Computed values

When Sn_{In} in delafossite InCuO2 (R-3m, rhombohedral) is calculated with DFT-HSE06, the ε(1+/0) − E_v is 1.59 eV and the E_c − ε(1+/0) is 0.10 eV.